When Sn2PbTe3 (C2/c) is calculated with GGA-PBEsol, the average volume per atom is 31.7 Å³/atom.
We ran GFN1-xTB (tight binding) on SnSi₇C₈ (R3m) and found that its directionally averaged hole effective mass (harmonic mean) is 1.642 m_e.
When C₄H₆N₄O₃Se₂ (P1̄) (ε_biax = -1.6% in the (100) plane) is calculated with r²SCAN+D3(BJ)-ATM, the conduction-band effective mass is 3.54 m_e.
We ran PBEsol+SOC on ScIrSi3 (I4mm) and found that its D(E) averaged from about 0.2 eV below to about 0.2 eV above E_F is 0.325 states/eV per atom.
We ran r²SCAN+D3(BJ) on BSe (P3̄m1) and found that its 50th-percentile optical transition energy is 6.445 eV.
We ran HSE on LaAuSe₂ (Pnnm) (keeping the LaAuS₂ lattice) and found that its calculated minimum direct energy gap is 2.141 eV.
We ran HSE on La3Ru2Ge3 (C2/m) (+1% biaxial strain in the (010) plane) and found that its D(E) averaged from about 0.2 eV below to about 0.2 eV above E_F is 0.314 states/eV per atom, its energy relative to the unstrained structure is 2.005 meV/atom and its direction-averaged in-plane stress σ_ip (positive for tension) is 1.349 GPa.
When Lu6Zn4CdSi (Cmmm) is calculated with GGA-PBEsol, the D(E) averaged from about 0.4 eV below to about 0.4 eV above E_F is 0.641 states/eV per atom, the Voigt–Reuss–Hill shear modulus is 40.50 GPa, the E_VRH is 103.2 GPa, the Poisson's ratio from the Hill-averaged bulk and shear moduli is 0.275, the polycrystalline longitudinal elastic wave velocity v_l is 3.644 km s⁻¹ and the shear sound speed (polycrystalline) is 2.032 km s⁻¹.
We ran r²SCAN on AgIn₂H₇ (R3̄m) and found that its mass per unit volume is 5.160 g/cm3, its mean nearest-neighbour distance is 1.902 Å, its lattice parameter a is 3.816 Å, its lattice constant c is 26.37 Å and its average distance from the H site to its first coordination shell is 2.349 Å.
We ran CHGNet 0.3.0 (machine-learned potential) on YGe₂TaO₈ (I4̄m2) ([001] axis strained uniaxially by +3%) and found that its average volume per atom is 12.4 Å³/atom.
When C₅H₄N₂O₃Se₂ (P1̄) is calculated with r²SCAN+rVV10, the average volume per atom is 11.5 Å³/atom.
We ran WC on Ba₃SiS (Imma) and found that its calculated VBM–CBM gap is 0.29 eV.
We ran r²SCAN+rVV10 on In₅Ga₃Sb₈ (C2/m) (remark: doubtful: it includes the strain energy of another functional's geometry) and found that its ΔE_f is 0.00 eV/atom.
When Sr₂YO₃ (P3̄m1) (P3m1-type order, 33% pairs of dissimilar atoms) is calculated with SevenNet-l3i5 (machine-learned potential), the ΔE relative to the P3̄m1 ordered structure (33% unlike pairs) is 0.000 meV/atom.
We ran HSE on NbSn2S5Se (P3m1) (remark: doubtful: it includes the strain energy of another functional's geometry) and found that its ΔE_f is -0.57 eV/atom.
We ran r²SCAN+rVV10 on FeIrMnGa (F-43m) and found that its calculated VBM–CBM gap is 0.00 eV.
When W₃ReO₁₂ (I4mm) is calculated with GGA-PBEsol (remark: doubtful: two programs disagree under PBEsol), the reflectance (589 nm) is 22.44 %, the real part of the complex refractive index at 589 nm is 2.769, the extinction coefficient at 589 nm is 0.276, the real part of the complex refractive index at 193 nm is 1.373 and the extinction coefficient at 193 nm is 0.915.
When Hf₂Sn₂S₅Se₃ (Pm) (keeping the Hf₂Ti₂S₅Se₃ lattice) is calculated with TM, the D(E) averaged from about 0.4 eV below to about 0.4 eV above E_F is 0.132 states/eV per atom.
When NdCuPb (P6₃/mmc) is calculated with HSE (remark: not the ground state), the calculated VBM–CBM gap is 0.00 eV.
When Sc₅Ge₃ (P6₃/mcm) (ε_biax = -1.5% in the (0001) plane) is calculated with r²SCAN, the calculated VBM–CBM gap is 0.00 eV.
When CaAu3Ni2 (P6/mmm) is calculated with LDA, the net magnetic moment μ is 0.00 μB per atom.
When Ti3MoPb2 (Cmmm) is calculated with r²SCAN+SOC, the D(E) averaged from about 0.2 eV below to about 0.2 eV above E_F is 0.811 states/eV per atom.
When NiNb2Se6 (C2/m) is calculated with PBEsol+DMFT, the maximum dynamically screened moment of a d shell in the paramagnetic state is 0.078 Bohr magnetons, the largest unscreened (instantaneous) d-shell local moment is 1.681 Bohr magnetons and the quasi-particle mass in units of the bare band mass is 1.120.
We ran r²SCAN on AuAl (P2₁/m) and found that its shortest Au–neighbor distance in the first coordination shell is 2.590 Å and its longest Au–neighbour distance in the first coordination sphere is 3.333 Å.